Y3Sc3AsSe5 [Cm] (keeping the Y3Sc3AsS5 lattice) was studied in LDA, where its computed bandgap energy equals 0.00 eV.
Y2ScGaN4 [Pmm2] was studied in MN15, where its computed bandgap energy equals 3.04 eV.
MnPtSe3S [Pm] (all spins aligned parallel) was studied in HSE06, where its computed bandgap energy equals 0.00 eV.
Within DD-RSH-CAM, AlNbF8 [Amm2] is found to have a computed bandgap energy of 10.72 eV.
beta-MoSi2 [P6422] was studied in WC (remark: doubtful: the gap is so narrow that the bands may be crossed or inverted), where its computed bandgap energy equals 0.04 eV.
Within LDA, AgSb [Cmcm] is found to have a computed bandgap energy of 0.00 eV.
When unstrained WO3 (P21/c) is measured, the band gap is 2.75 eV (crystalline). Within HSE06, WO3 [P6322] (on the lattice of TeO3) is found to have a computed bandgap energy of 2.91 eV.
SrCd2Sn2 [P21/m] was studied in HSE06, where its computed bandgap energy equals 0.00 eV.
BeZn2SSe2 [Imm2] was studied in LMBJ, where its computed bandgap energy equals 3.43 eV.
Hf2ReS3Se3 [Cm] was studied in HISS, where its computed bandgap energy equals 0.00 eV.
Sc2Pd2Pb [P4/mbm] ((110)-plane biaxial strain: +1.5%) was studied in PBEsol, where its computed bandgap energy equals 0.00 eV.
Within HSE06, CoFeBi2O8 [Cmmm] (external pressure of 1.5 GPa) is found to have a computed bandgap energy of 0.00 eV.